Calculated properties

At the r2SCAN level, the (211) surface of SrSiO3 (Pm-3m) shows a specific surface energy of 0.52 J m-2.

At the r²SCAN+D4 level, SiI<sub>2</sub>(10-17) surface (R-3m) shows a specific surface energy of 0.14 J m-2.

According to r²SCAN+D4, GaSiS(0001) surface (R-3m) has a specific surface energy of 0.12 J m-2.

At the r²SCAN+rVV10 level, Tm<sub>5</sub>S<sub>7</sub>(001) surface (C2/m) shows a specific surface energy of 0.85 J m-2.

At the r2SCAN level, Mg<sub>11</sub>Cu<sub>2</sub>Sb<sub>8</sub>(010) surface (P-1) (remark: may be polar) shows a specific surface energy of 0.53 J m-2.

At the r2SCAN level, the (100) surface of Be4GeSi (Cmmm) (remark: perhaps lowered by a distortion) shows a specific surface energy of 0.49 J m-2.

At the r2SCAN level, Sr<sub>2</sub>PtInGaAs<sub>3</sub>(01-12) surface (P3m1) shows a specific surface energy of 0.78 J m-2.

At the r2SCAN level, LaBiS(111) surface (P4/nmm) shows a specific surface energy of 0.46 J m-2.